Calculated properties

RPBE//rev-vdW-DF2 predicts that the reaction CHCHCHCHCHCHO* + O* → CHCHCCHCHCHO* + OH* on Rh(100) (remark: not checked against measurements) has a reaction energy (each species adsorbed separately) of -0.06 eV.
r2SCAN+rVV10 predicts that the reaction Si-O + H2S → Si-SH + H-O of one molecule with one Si-O bond in p-OSG (SiCOH) with 2 CH3 per 3 Si (cell composition Si₂₇C₁₈O₄₅H₅₄) (for one representative 1.63 Å Si–O bond, attacked Si coordinated by 3 O and 1 C, leaving O by 2 Si, Si–O–Si angle 143°) (remark: this method missed its lab check on reaction energies; the glass is a bond-switching model) has a reaction energy (from the free gas and the empty glass, negative if favourable) of 0.74 eV.
optB88-vdW//rev-vdW-DF2 predicts that Cl loss from WOCl₄* to form WOCl₃* and Cl* on the Si-terminated (112) facet of tetragonal-phase WSi₂ already carrying 14.5 Si adatoms per nm² (cell cross-section 1.24 nm^2) (remark: this method puts whole depositions too far uphill; the surface itself rearranges; the layer rearranges into a lower form than its reference; the search may have missed a lower arrangement of the layer) has a reaction energy (each species adsorbed separately) of -1.35 eV.
r2SCAN+rVV10 predicts that the etch step (*Si)(*SiH)2SiBr + Br2(g) → (*Si)(*SiH)SiBr2 + *SiHBr (Br2 breaking the Si-Si chain bond) on Si(110) with a monolayer of H (one on each outermost Si atom) (supercell cross-section 1.25 nm²) (remark: not checked against measurements; a ligand bridges two atoms, which the equation doesn't show; other bonds change too) has a reaction energy (from the separated reactants to the product) of 0.35 eV.
RPBE//rev-vdW-DF2 gives the reaction Al(iPr-amd)(C2H5)* → Al(iPr-amd)* + C2H5* on Al-terminated Ni2Al3(10-11) (iPr-amd: N,N'-diisopropylacetamidinate) (remark: this method puts whole depositions too far uphill) a reaction energy (each species adsorbed separately) of 0.24 eV.
ωB97M-V//r2SCAN+rVV10 gives the ligand transfer F* + AlCl(CH3)2 → CH3* + AlFCl(CH3), which hands CH3 to a top Al atom (originally bonded to 3 O and 3 F; already with 2 CH3 in place of as many F) on fluorinated α-Al₂O₃(0001), θ(F) = 15.3 nm⁻² (1.37 nm^2 surface supercell) (remark: not checked against measurements; a surface atom is also pulled from its site; other bonds change too) a reaction energy (from the separated reactants to the separated products) of 1.66 eV, a reaction energy (from the separated reactants to the adsorbed products, before desorption) of 0.48 eV and a desorption energy of the gaseous product of 1.18 eV.
RPBE//r2SCAN+rVV10 predicts that the etch step (*Ge)2GeBr2 + HCl(g) → (*Ge)GeBr2Cl + *GeH (HCl breaking the Ge-Ge back bond; once the site has reacted with 1 Br2) on Br-terminated Ge(100)-(2×1) (one Br per dimer atom) (supercell cross-section 1.28 nm²) (remark: not checked against measurements; includes the strain of a crowded layer; one ligand starts as a bridge to another atom; other bonds change too) has a reaction energy (from the separated reactants to the product) of 0.50 eV.
RPBE//rev-vdW-DF2 predicts that dissociation of adsorbed cyclo[CH(SiCl)CHCHCHCH] into adsorbed Cp and adsorbed SiCl on Mo/Si-terminated tetragonal MoSi₂(110) (remark: not checked against measurements) has a reaction energy (each species adsorbed separately) of 0.14 eV.